First-principles data

TaMoN (space group P4/nmm), Nb_Ta defect, 1 in every 8 substituted
functional: hybrid DFT (HSE06)
substitution energy: -0.1 eV

Ca5ZnO6 (space group C2/m), Hg substituting for Zn, 1 in 4
functional: r²SCAN+D3(BJ)
substitution energy: 1.9 eV

YInO3 (space group P63cm), Lu substituting for Y (site 2 of 2), 1 in 6
functional: DFT (r2SCAN)
substitution energy: 0.2 eV

TiCo2Al2 (space group R3m), Mn_Co defect (next to 6 Al and 6 Co), 1 in every 14 substituted
functional: DFT (PBEsol)
substitution energy: 0.4 eV

SrMg2Zn2Ge2 (space group R-3m), Sb substituting for Ge, 1 in 8
functional: DFT (r2SCAN)
remark: doubtful: it includes the strain energy of another functional's geometry
substitution energy: 0.2 eV

Ca2AgGa3Ge4 (space group C222), Li_Ga defect (4-fold site), 1 in every 9 substituted
functional: DFT (r2SCAN)
substitution energy: -1.3 eV

Ba4O3 (space group P-43m), Sr substituting for Ba, 1 in 16
functional: vdW-DF3-opt1
substitution energy: -0.2 eV

Al8PAs3Sb4 (space group Pm), In_Al defect (site 7 of 8), 1 in every 16 substituted
functional: PET-OMat-S (machine-learned potential)
substitution energy: 0.5 eV

In3Ga3P2As4 (space group P3m1), Hg_In defect (next to 4 P), 1 in every 9 substituted
functional: DFT (PBEsol)
substitution energy: 1.1 eV

Y3Tl (space group R-3m), Sn_Tl defect, +0.75% biaxial strain in the (111) plane, 1/9 doping
functional: SOGGA
substitution energy: -1.0 eV

CuAl2-type Ta2Ni, Fe_Ni defect, 1 in every 8 substituted
functional: DFT-LDA
remark: doubtful: it includes the strain energy of another functional's geometry
substitution energy: 0.0 eV

Li2ZnSnSe4 (space group Pc), S_Se defect (site 2 of 4), 1 in every 16 substituted
functional: DFT (r2SCAN)
substitution energy: -0.2 eV

Sr3AlO (space group Pm-3m), Cl_O defect, 1 in every 8 substituted
functional: vdW-DF-cx
remark: doubtful: it includes the strain energy of another functional's geometry
substitution energy: 2.6 eV

ordered W0.2Mo0.8Ge2 (space group Fmmm), Bi_Ge defect (next to 5 Ge, 2 Mo and 3 W), 1 in every 30 substituted
functional: MACE-MPA-0 (machine-learned potential)
substitution energy: 2.3 eV

TiNb3Co7Cu (space group R3m), Ag substituting for Cu, 1 in 4
functional: optPBE-vdW
remark: doubtful: it includes the strain energy of another functional's geometry
substitution energy: 1.4 eV

Y4FeZn3 (space group P4/mmm), Mg_Zn defect (14-fold site), 1 in every 12 substituted
functional: DFT (PBEsol)
substitution energy: 0.6 eV